r2SCAN gives an O atom (bonded to 1 In, 1 Ga and 1 Zn; 3.10 Å from the defect) at an O vacancy (charge 0; the missing O was bonded to 2 Ga and 1 Zn; nearest metals Ga at 1.3 Å, Zn at 1.9 Å, Ga at 2.5 Å, Ga at 3.1 Å and Zn at 3.4 Å) in amorphous InGaZnO4 (a-InGaZnO4) (remark: not checked against measurements; a learned potential made the glass; with the core hole its sign may differ) a ΔEB(O 1s, initial state) with respect to the pristine-film O average of -0.27 eV and an initial-state oxygen 1s core-electron binding energy minus that of the same atom without the defect of 0.02 eV.